With hybrid DFT (HSE06), we obtain for Mg4S3Te (R3m) a computed smallest direct gap of 2.097 eV.
With HISS+SOC, we obtain for AlCu2InTe4 (I-42m) a computed smallest direct gap of 1.237 eV.
With r2SCANh, we obtain for AuBa2BrO2 (R-3m) a computed smallest direct gap of 3.324 eV.
With DFT (r2SCAN), we obtain for BrCd3I2P (Pm) a computed smallest direct gap of 1.720 eV.
Calculations on AsCsK2 (Fm-3m) (on the lattice of CsK2Sb) with GLLB-SC yield a computed smallest direct gap of 2.288 eV.
With hybrid DFT (HSE06), we obtain for Ag2LuGaSe2Te2 (C2) a computed smallest direct gap of 1.987 eV.
With hybrid DFT (HSE06), we obtain for O4PbZr (Cmmm) a computed smallest direct gap of 2.425 eV.
With hybrid DFT (HSE06), we obtain for MgHg4Se5 (I-4m2) (on the lattice of MgHg4S5) a computed smallest direct gap of 0.683 eV.
With DFT (r2SCAN), we obtain for BaO (P63/mmc) (started as wurtzite) a computed smallest direct gap of 2.530 eV. Experiment gives BaO (NaCl type, Fm-3m) a smallest direct gap of 3.98 eV (single crystal, 2 K, direct gap at X point).
Calculations on BaSrTe2 (R-3m) with PBEsol+D3(BJ) yield a computed smallest direct gap of 2.105 eV.
With DD-PBE0, we obtain for Cd2S2Se3Zn3 (Imm2) (-0.75% uniaxial strain along [010]) a computed smallest direct gap of 2.055 eV.
With hybrid DFT (HSE06), we obtain for BGaP2 (R3m) (+1.5% biaxial strain in the (10-10) plane, other dimensions held) a computed smallest direct gap of 1.975 eV.